First-principles data

SnPtS3Te in P3m1, trigonal
functional: r2SCAN+D3(BJ)
formation energy per atom: -0.48 eV atom⁻¹

MoNi in Pmma, orthorhombic
functional: rVV10
electronic density of states near the Fermi level (within about 0.2 eV): 0.942 states/eV per atom
avg. Fermi velocity vF: 3.244 10⁵ m/s

Y2PdPtAu2Ag2 in C222, orthorhombic
functional: PBEsol+DMFT
maximum long-time d-shell magnetic moment in the paramagnetic phase: 0.000 μB
max. instantaneous d moment: 0.682 μB
mass enhancement factor: 1.002

Zn2SbBr in I-42d
functional: optPBE-vdW
formation energy per atom: -0.42 eV atom⁻¹